Calculated properties

compound & case & functional & remark & result \\
\hline
MoTe2 & sheet, two layers, turned 180°, Te over a hollow & HSE06 & - & theoretical band gap 1.6 eV \\
WSSe & two-dimensional (2D) nanosheet, double layer, interlayer rotation 180°, S at the W top site & HSE06 & doubtful & E$_{vac}$ − E$_{VBM}$ 4.7 eV \\